Calculated properties

Compound; System; Theory; Remark; Electronic reaction energy [eV]; Reaction free energy with each gas at 1 bar (200 °C) [eV]; Reaction free energy with each gas at 1 bar (300 °C) [eV]; Reaction free energy with each gas at 1 bar (400 °C) [eV]
reaction Ni(iPr-amd)2(g) + 2 Al(CH3)2Cl(g) + 1/2 H2(g) → NiAl(s) + Al(CH3)Cl2(g) + 2 CH3CH(CH3)NC(CH3)NC(CH3)CH3(g) + 3 CH4(g); iPr-amd: N,N'-diisopropylacetamidinate; optB88-vdW//rev-vdW-DF2; this method missed its lab check, putting depositions too far uphill; -2.07; -3.80; -4.14; -4.47
reaction 2 Co(acac)3(g) + 9 Al(CH3)3(g) → Co2Al9(s) + 9/2 CH3CHCH2(g) + 15/2 C2H4(g) + 12 CO(g) + 33/2 CH4(g); acac: acetylacetonate; optB88-vdW//rev-vdW-DF2; this method missed its lab check, putting depositions too far uphill; 10.66; -9.08; -12.89; -16.61
the reaction Ni(EtCp)2(g) + 3 AlH3(N(CH3)3)(g) → NiAl3(s) + 2 EtCpH(g) + 3 N(CH3)3(g) + 7/2 H2(g); EtCpH: 1-ethylcyclopentadiene; r2SCAN+rVV10//rev-vdW-DF2; this method missed its lab check, putting depositions too far uphill; -2.10; -4.76; -5.30; -5.84
Ni(CO)4(g) + 2 O2(g) → Ni(s) + 4 CO2(g); -; RPBE//rev-vdW-DF2; this method missed its lab check, putting depositions too far uphill; -9.59; -9.69; -9.73; -9.77